Relaxed structures from a DFT study of these cases:
- bis(tert-butylimido)bis(dimethylamido)molybdenum adsorbed on wurtzite CoO(0001) with 5.7 bridging OH per nm² (a model of cobalt's native oxide)
- the reaction O-H* + Mo(NtBu)2(NMe2)2 → O-Mo(NtBu)2(NMe2)* + HNMe2 (Mo(NtBu)2(NMe2)2 = bis(tert-butylimido)bis(dimethylamido)molybdenum) on wurtzite CoO(0001) with 5.7 bridging OH per nm² (a model of cobalt's native oxide)
- the reaction O-H* + Mo(NtBu)2(NMe2)2 → O-Mo(NtBu)(NHtBu)(NMe2)2* (Mo(NtBu)2(NMe2)2 = bis(tert-butylimido)bis(dimethylamido)molybdenum) on wurtzite CoO(0001) with 5.7 bridging OH per nm² (a model of cobalt's native oxide)
- the reaction Mo(NtBu)2(NMe2)2 → Mo(NtBu)2(NMe2)* + NMe2* (Mo(NtBu)2(NMe2)2 = bis(tert-butylimido)bis(dimethylamido)molybdenum) on wurtzite CoO(0001) with 5.7 bridging OH per nm² (a model of cobalt's native oxide)

They can include metastable forms and reference structures, such as a clean host or a free molecule. Learned potentials proposed many of the starting structures, and made any amorphous part.

A slab (C12Co48H46MoN4O56), relaxed in r2SCAN+rVV10 with the first 40 atoms held:
167
Lattice="12.7368 0 0 -6.3684 11.0304 0 0 0 32.5" pbc="T T F"
H 1.754 0.906 6.001
H 8.122 0.905 6.001
H 0.161 3.662 6
H 6.529 3.664 6.001
H -1.429 6.42 6.001
H 4.937 6.42 6.001
H -3.023 9.176 6.001
H 3.343 9.178 6.001
O 1.616 0.842 6.953
O 7.983 0.842 6.953
O 4.662 0.851 7.036
O 11.029 0.853 7.035
O 0.023 3.598 6.952
O 3.07 3.609 7.035
O 6.391 3.6 6.953
O 9.437 3.61 7.036
O -1.568 6.356 6.953
O 1.477 6.366 7.036
O 4.799 6.357 6.953
O 7.845 6.368 7.035
O -3.161 9.113 6.953
O -0.115 9.124 7.035
O 3.206 9.114 6.953
O 6.253 9.126 7.036
Co -0.131 1.685 7.573
Co 6.238 1.686 7.574
Co -1.722 4.443 7.574
Co 4.645 4.444 7.574
Co -3.314 7.199 7.574
Co 3.053 7.201 7.574
Co -4.906 9.958 7.574
Co 1.46 9.959 7.574
Co 3.228 1.888 7.74
Co 9.595 1.89 7.74
Co 1.635 4.645 7.739
Co 8.002 4.647 7.74
Co 0.044 7.403 7.741
Co 6.411 7.405 7.74
Co -1.55 10.16 7.74
Co 4.818 10.162 7.739
O 6.362 1.794 9.505
O -0.057 1.876 9.507
O 4.746 4.546 9.512
O -1.684 4.661 9.517
O 3.115 7.292 9.522
O -3.254 7.377 9.538
O -4.796 10.109 9.541
O 1.608 10.07 9.499
O 3.213 1.809 9.692
O 9.562 1.916 9.694
O 1.641 4.589 9.703
O 7.928 4.658 9.686
O 0.05 7.302 9.696
O 6.311 7.433 9.688
O -1.559 10.064 9.726
O 4.797 10.182 9.703
Co 1.525 0.939 10.137
Co 7.966 0.883 10.121
Co 6.34 3.636 10.149
Co -0.072 3.736 10.102
Co 4.722 6.391 10.139
Co 3.198 9.136 10.128
Co -1.647 6.49 10.206
Co 4.821 0.911 10.329
Co 7.898 6.508 10.342
Co 0.083 9.143 10.332
Co -3.235 9.187 10.256
Co 11.143 1.002 10.383
Co 3.216 3.652 10.375
Co 9.518 3.764 10.372
Co 6.373 9.265 10.407
Co 1.608 6.408 10.465
O 8.031 0.701 12.02
O 6.39 3.441 12.05
O -0.154 3.781 12.005
O 4.757 6.193 12.041
O 3.309 8.951 12.031
O 1.441 0.978 12.056
O -1.636 6.587 12.131
O -3.193 9.189 12.246
O 4.87 0.879 12.322
O 7.769 6.551 12.305
O 0.181 9.099 12.303
O 11.085 1.068 12.372
O 3.253 3.555 12.363
O 9.406 3.813 12.354
O 6.371 9.325 12.409
O 1.614 6.337 12.475
Co -1.473 10.013 12.612
Co 6.562 1.708 12.846
Co -0.021 2.02 12.818
Co 4.905 4.451 12.848
Co -1.686 4.738 12.782
Co 1.845 9.99 12.808
Co 3.137 1.674 12.858
Co 9.372 1.91 12.889
Co 1.533 4.428 12.869
Co 7.719 4.666 12.906
Co 3.305 7.209 12.878
Co -3.267 7.341 12.879
Co 6.111 7.411 12.867
Co 4.653 10.186 12.856
Co -4.716 10.263 12.887
Co -0.076 7.249 13.146
O 0.995 3.026 14.208
O 3.227 10.314 14.227
O 2.58 0.369 14.254
O 7.925 1.934 14.264
O 6.25 4.774 14.257
O -0.636 5.276 14.316
O 4.706 7.517 14.275
H -0.863 9.926 14.507
H -0.059 4.557 14.629
O -3.035 6.616 14.647
H 9.463 0.051 14.796
H 1.577 2.538 14.802
H 6.09 5.522 14.845
H 4.577 8.294 14.833
H -2.315 8.854 14.81
H 3.186 0.018 14.913
H 7.831 2.649 14.903
H 10.592 2.999 14.955
N -0.454 7.904 15.067
C -1.295 9.086 15.123
H 1.268 9.16 15.089
H -3.812 6.712 15.207
H 1.563 7.449 15.48
H 8.414 4.47 15.558
C 0.863 8.276 15.604
C 10.817 3.193 16.035
H -0.839 3.124 16.143
H -1.344 9.513 16.134
Mo -1.344 6.18 16.213
H 2.531 4.691 16.271
N -2.408 4.463 16.485
H 10.347 2.369 16.594
C 8.894 4.476 16.555
H 0.81 8.52 16.674
N 0.158 5.626 16.934
H 2.824 6.333 16.864
H 8.52 3.597 17.103
H 8.542 5.373 17.07
H -3.784 9.323 17.129
C 2.557 5.319 17.166
N -2.204 7.17 17.384
H 0.998 3.151 17.554
H 7.963 7.923 17.569
H 3.337 4.946 17.833
C 1.19 5.291 17.868
C -4.043 8.644 17.944
H -1.514 9.668 18.247
C 0.91 3.867 18.374
C -2.79 7.916 18.454
H 1.347 7.288 18.698
H -4.512 9.225 18.742
H -0.101 3.804 18.779
C 1.181 6.268 19.049
C -1.784 8.934 19.007
H 1.625 3.595 19.153
H 8.855 6.188 19.198
H -0.876 8.427 19.333
H 0.215 6.231 19.555
C -3.177 6.933 19.57
H 1.964 6.017 19.768
H -2.291 6.41 19.931
H -2.214 9.468 19.858
H -3.638 7.466 20.404
